Computed values

With r2SCAN+D3(BJ)+SOC, we obtain for LaAg2Si2 (space group I4/mmm) a D(E) averaged from about 0.2 eV below to about 0.2 eV above E_F of 0.243 states/eV per atom.
Calculations on PaO2 (3 1 1) (space group Fm-3m) (film thickness 8.1 Å) with PBEsol yield a D(E) averaged from about 0.2 eV below to about 0.2 eV above E_F of 1.423 states/eV per atom.
Calculations on a (110) slab of Hf2NbGa (approximately 7 Å thick, with Zn on the outermost Ga sites) with v2-sregTM (remark: doubtful) yield a D(E) averaged from about 0.2 eV below to about 0.2 eV above E_F of 0.956 states/eV per atom.
With HSE06, we obtain for a (10-10) film of Y3NiIn5 (about 13 Å thick (on the ordered crystal's own axes), with Cd for the outermost In) a D(E) averaged from about 0.2 eV below to about 0.2 eV above E_F of 0.443 states/eV per atom.
Calculations on Ti2Nb2C3N (space group R-3m) with HSE06 yield a D(E) averaged from about 0.2 eV below to about 0.2 eV above E_F of 0.275 states/eV per atom.
With LDA, we obtain for VMo (1 0 0) (space group P4/nmm) (film thickness 12.2 Å) (remark: doubtful: the cells may differ in a second way, such as a distortion that only some of them made, so their differences needn't come from the stated change) a D(E) averaged from about 0.2 eV below to about 0.2 eV above E_F of 0.955 states/eV per atom.
Calculations on the (100) surface of PtTe5 (space group P2/m) (5.1 Å film) with r2SCAN+SOC yield a D(E) averaged from about 0.2 eV below to about 0.2 eV above E_F of 0.610 states/eV per atom.
With r2SCAN, we obtain for IrZnIn2 (space group P63/mmc) a D(E) averaged from about 0.2 eV below to about 0.2 eV above E_F of 0.214 states/eV per atom.
Calculations on Ir4CuAl5 (space group P4/mmm) with PBEsol yield a D(E) averaged from about 0.2 eV below to about 0.2 eV above E_F of 0.198 states/eV per atom.
With vdW-DF2, we obtain for Ti3Ru2Pt (space group P4/mmm) a D(E) averaged from about 0.2 eV below to about 0.2 eV above E_F of 1.021 states/eV per atom.
Calculations on the (11-20) surface of HfTiV2N4 (space group R3m) (7.5 Å film) with HSE06 yield a D(E) averaged from about 0.2 eV below to about 0.2 eV above E_F of 0.258 states/eV per atom.
With HSE06, we obtain for CuSn2 (1 1 1) (space group Fm-3m) (film thickness 14.8 Å) (remark: doubtful) a D(E) averaged from about 0.2 eV below to about 0.2 eV above E_F of 0.401 states/eV per atom.
With MS0, we obtain for the (010) surface of Ta2WMo2 (space group Fmm2) (4.6 Å film) a D(E) averaged from about 0.2 eV below to about 0.2 eV above E_F of 1.173 states/eV per atom.
Calculations on CaNbIr2Al (1 0 0) (space group I-4m2) (film thickness 8.3 Å) with SG4 yield a D(E) averaged from about 0.2 eV below to about 0.2 eV above E_F of 0.783 states/eV per atom.
Calculations on NbInS2 (11-20) (space group P-6m2) (film thickness 9.8 Å) with PBEsol (remark: doubtful) yield a D(E) averaged from about 0.2 eV below to about 0.2 eV above E_F of 0.323 states/eV per atom.
With PBEsol, we obtain for a (001) film of Nb8Pd (about 14 Å thick ({110} on the underlying cubic axes)) a D(E) averaged from about 0.2 eV below to about 0.2 eV above E_F of 1.137 states/eV per atom.